First-principles data

DFT (r2SCAN) predicts that an ordered alloy with gallium at a site fraction x = 1/16 on the carbon sublattice of C (Fd-3m) (neutral C15Ga cell of symmetry F-43m, in shear on (111) along [11-2], other stresses relaxed) has an energy increase ΔE relative to the unsheared crystal at 21% shear strain of 237.5 meV/atom, an energy increase ΔE relative to the unsheared crystal at 22.8% shear strain of 273.0 meV/atom, an energy increase ΔE relative to the unsheared crystal at 23.6% shear strain of 290.6 meV/atom and an energy increase ΔE relative to the unsheared crystal at 24.1% shear strain of 295.0 meV/atom. ωB97M-V//ωB97X-D3(BJ) predicts that the gas-phase dissociation AlH(NEtMe2)⁺ → AlH⁺ + NEtMe2 (remark: not checked against measurements) has a dissociation energy (T = 0 K) of 2.73 eV. HSE06 ΔSCF on r2SCAN+rVV10 geometries gives a surface Hf atom (bonded to 3 O and 3 F, and to N of the adsorbate; 2.2 Å below the adsorbate-free surface's top heavy atom) beside intact adsorbed aniline on fluorinated monoclinic HfO2(-111), with 18.3 F per nm² (coverage 0.76 per nm²) (remark: its lab check passed, but had no case like this; the surface is metastable, as it has a lower form; its calibration, in a metal, may not carry over; a bond of the surface opens; less sure, as electrons probably drifted into a level that the hole pulls down; less sure for a transition metal in a compound) a Hf 4f7/2 BE (vs. E_vac of the adsorbate-free surface, one-point calibration to experiment) of 24.56 eV. r2SCAN+rVV10 gives atomic H adsorbed on fluorinated monoclinic ZrO2(001), with 7.5 bridging F per nm² (coverage 0.93 per nm²) (remark: not checked against measurements) an adsorption energy (negative if bound) of -1.14 eV and an adsorption energy using one-half the total energy of free H2 as the zero of 1.19 eV. DFT (PBEsol) predicts that antipolar o-Hf0.5Zr0.5O2 (Pbca) with 3.12% Mg cation substitution compensated by 1.56% vacancies on the O sublattice (clamped to the polar phase's (111) plane at +1% biaxial strain, in its own lowest orientation, one quasi-random Zr16Hf15MgO63 cell) (remark: not checked against measurements) has a smallest pseudocubic lattice constant of 5.040 angstrom, an intermediate pseudo-cubic cell parameter of 5.085 angstrom and a pseudocubic long-axis length of 5.260 angstrom. PBE0-D3(BJ)/SMD//B3LYP-D4 predicts that the aqueous cleavage of the Si-N bond of Si(NHSiH3)2(OH)-NHSiH3 (a cluster model of silicon nitride) by HF with H3PO4 (3 further explicit waters, etchant at 1 mol/L, its parts already together, associative path) (remark: this method missed its lab check) has a ΔGRC relative to isolated reactants (T = 25 °C) of 18.6 kJ/mol, a Gibbs free energy change at 25 °C from the separated reactants to transition state 1 (Si-O bond-forming step) of 50.4 kJ/mol, a relative free energy ΔG of the adduct IM1 at 25 °C (separated reactants taken as zero) of 17.5 kJ/mol, a Gibbs free energy of the second transition state (H transfer) relative to the separated reactants at 25 °C of 23.2 kJ/mol, a free energy of intermediate 2 (an adduct) with respect to the isolated reactants at 25 °C of 15.3 kJ/mol and a G_rel of TS3 (forming Si···F bond, 2 H transfers, zero at separated reactants, 25 °C) of 35.9 kJ/mol. hybrid DFT (HSE06) gives wurtzite Al0.75Sc0.25N with As on 8.33% of the anion sites (stress-free, one quasi-random Al36Sc12N44As4 cell, single domain) (remark: the same calculation in r2SCAN+rVV10 missed its lab check) a piezoelectric coefficient d33 of 13.1 pm/V, a piezoelectric coefficient d31 of -4.4 pm/V, a piezoelectric coefficient d15 of -2.1 pm/V and an effective piezoelectric coefficient d33,f of a clamped film along c of 9.15 pm/V. DFT (PBEsol) predicts that B at the coincidence interface of Rh(111) with bcc Ta(110) (one solute atom per 0.75 nm², matched at 6:5 surface cells, rotated by 19.5°, Ta strained by -0.4% and -2.4%) (remark: not checked against measurements; an idealized interface, with no sites tried inside the Ta) has a solute binding energy at the most stable site relative to an interstitial site in bulk Rh, negative if bound of -0.28 eV. transition-state theory on rev-vdW-DF2//r2SCAN+rVV10 gives iodoethane adsorbed on pristine W(110) (1.13 nm² cell, gas at 10 Pa) (remark: this method missed its lab check on desorption) a log10 of the equilibrium site occupancy (fraction of sites) by the intact molecule at 250 °C, neglecting reactions of -0.3. HSE06 on r2SCAN geometries gives an O atom (bonded to 2 In and 2 Ga; 3.83 Å from the defect) at interstitial H (charge -1; as H on metal; nearest metals In at 1.8 Å, In at 2.2 Å, In at 2.5 Å, In at 3.0 Å and In at 3.1 Å) in amorphous In-Ga mixed oxide with a molar In-to-Ga ratio of 3:1 (remark: such values missed their lab check; a learned potential made the glass; usually not the lowest form at this charge; the sign means little, as η is near 1) a ¹⁷O quadrupole coupling C_Q (eQV_zz/h) of -3.16 MHz. r2SCAN+rVV10 predicts that the reaction Si-H* + HfI4 → Si-I* + HfHI3 on Si(100)-(2×1) with two H per dimer, one on each dimer atom (1.18 nm² cell) has a r(Si–I) for the bond formed, product structure of 2.48 angstrom. PBEsol ΔSCF on r2SCAN+rVV10 geometries gives an N atom (bonded to H and 2 C) of gaseous pyrrole (isolated molecule) a N 1s binding energy (referenced to the vacuum level, calibrated to one measured line) of 406.24 eV and a N 1s chemical shift referenced to the nitrogen atom bonded to 3 H in the free NH3 molecule of 0.72 eV. r2SCAN+rVV10 gives NH3 on a GaN(10-10) slab terminated by one NH2 per top Ga atom and one H per top N atom (coverage 1.01 per nm², intact) (remark: not checked against measurements) an adsorption energy (negative if bound) of -0.41 eV. transition-state theory on ωB97M-V//r2SCAN+rVV10 gives the etch step (*O)2SiF(OH) + HF(g) + HF(g) → (*O)2SiF2 + HF(g) + H2O(g) (HF replacing OH, with a second HF as the proton's relay) on amorphous SiO2 (4.1 OH/nm²) (at a site where one Si atom starts bonded to F at 1.59, O at 1.59, O at 1.61, O at 1.63 Å, 1.45 nm² cell) (remark: r2SCAN+rVV10 missed its lab check on barriers; one patch of a glass that a learned potential made; one site of one small amorphous model; the products lie above the transition state; the reference surface relaxed to a lower form; the surface is metastable, as it has a lower form) a log10 of the kinetic constant in s⁻¹ for the adsorbed molecule passing over the barrier at 25 °C of 0.7, a log10 of the kinetic constant in s⁻¹ for the adsorbed molecule passing over the barrier at 250 °C of 5.4 and a log10 of the kinetic constant in s⁻¹ for the adsorbed molecule passing over the barrier at 600 °C of 7.9. transition-state theory on r2SCAN+rVV10 predicts that the reaction BuPO3H2 → PC4H10O3* + H* (BuPO3H2 = butylphosphonic acid) on OH-terminated amorphous Ta2O5 (4.7 OH nm⁻²) (1.27 nm² cell, gas at 10 Pa) (remark: this method missed its lab check on sticking probabilities; a higher saddle may lie on the way; no saddle was found; one patch of a glass that a learned potential made; the slab has a lower form) has a log10 of the one-way (forward) rate per site in s⁻¹ at 250 °C, with no reverse reaction of 4.3. rev-vdW-DF2 gives AlH(CH3)2Cl* → AlH(CH3)Cl* + CH3* on Al/Rh-terminated RhAl(110) (remark: this method missed its lab check; a bond is so stretched that an adsorbate may be little more than its pieces; only an estimate, as no saddle converged; the top lies below the separated reactants or products) a forward activation barrier from the adsorbed reactant of -0.01 eV. r2SCAN ΔSCF predicts that an O atom (neighbours In at 2.09 Å (which has 5 O), In at 2.14 Å (5 O), In at 2.22 Å (5 O), In at 2.32 Å (5 O); 2.66 Å from the defect) at an O vacancy (charge +2; the missing O was bonded to 3 In; nearest metals In at 2.3 Å, In at 2.5 Å, In at 2.7 Å, Ga at 3.2 Å and Ga at 3.6 Å) in low-density amorphous structure of InGaZnO4 at 4.75 grams per cubic centimetre (remark: not checked against measurements; a learned potential made the glass; without the cell's charged background, about 0.2 eV higher per unit of positive charge) has an oxygen 1s core-level binding energy minus its mean value in the film without defects of 0.56 eV. r2SCAN+rVV10 predicts that a Si atom (in C3H9Si; bonded to 3 C, and to O of the surface) of the adsorbed product of the step SiMe3(NMe2) → SiMe3* + NMe2* on clean (0001) face of Al2O3 in the alpha phase (coverage 0.73 per nm²) (remark: the product may have lower forms) has a bond length d(Si-C) of 1.86 angstrom, a Si(adsorbate)-O(surface) bond distance of 1.77 angstrom and a height above the topmost non-hydrogen atom of the adsorbate-free surface of 1.8 angstrom. ωB97M-V/C-PCM//B3LYP-D4 predicts that neutral Si–N hydrolysis of Si(OH)2F-NHSiH3 (Si3N4 cluster model) in water (3 further explicit waters, in pure water, associative path) (remark: this method missed its lab check; in ωB97M-V/SMD it lies below a neighboring minimum, so is no barrier from that side) has a Gibbs free energy of the second transition state (H transfer) relative to the separated reactants at 25 °C of 48.5 kJ/mol. DFT (PBEsol) predicts that substitutional Re in alpha-Ti (remark: this method missed its lab check) has a defect relaxation volume of -3.8 Å³, a rate of change of formation energy with (001) in-plane biaxial tensile strain of 15 meV/%, a strain sensitivity of the defect formation energy under [100] uniaxial tensile stress, signed minimum over orientations of -104 meV/% and a maximum ∂E_form/∂ε over orientations, uniaxial tension along [100] with lateral relaxation of 59 meV/%. rev-vdW-DF2 gives an ordered monolayer of the alkyne C10H18 (R-C≡CH → RCC* + ½ H2, R = octyl) on bare TiN(100) (3.74 molecules per nm², 1 per cell) (remark: this kind of calculation missed its lab check; such changes were mostly too negative) a ΔΦ of 0.70 eV. DD-PBE0 + transition-state theory with r2SCAN prefactors predicts that an O vacancy holding one H in amorphous In-Zn oxide (In:Zn = 1:5) (mean over sites) (remark: a learned potential made the glass; not checked against measurements; in r2SCAN it would probably ionise first at some sites) has a log10 of the rate in Hz at 100 °C for the lowest-barrier hop that takes H off a metal and into a hydroxyl, charge +1 of -3.5, a log10 of the rate in Hz at 250 °C for the lowest-barrier hop that takes H off a metal and into a hydroxyl, charge +1 of 1.2 and a log10 of the rate in Hz at 400 °C for the lowest-barrier hop that takes H off a metal and into a hydroxyl, charge +1 of 4.0. B3LYP-D4/C-PCM with 12 explicit outer waters predicts that [Co(C3H4N2)2(H2O)4]²⁺(aq) (octahedral, quartet, ligand bound by 2 ring N, protonated at ring N ×2; ligand, in any protonation state: imidazole) has an average distance between Co and the coordinating ring N of the ligand of 2.084 angstrom, a mean bond length ⟨Co–Ow⟩ of 2.193 angstrom, a number of solute–outer water hydrogen bonds with the solute as donor of 9 and a number of solute–outer water hydrogen bonds with the solute as acceptor of 3. rev-vdW-DF2//r2SCAN+rVV10 gives the reaction Ru(dmbd)(CO)3 → Ru(dmbd)(CO)2* + CO* (dissociative adsorption; dmbd = 2,3-dimethylbutadiene) on Pt(111), with a quarter layer of O in fcc hollows (2×2) (1.07 nm² cell) (remark: not checked against measurements) an E_ads of the unreacted molecule (negative = bound) of -1.23 eV and a product energy referenced to the separated reactants of -1.73 eV.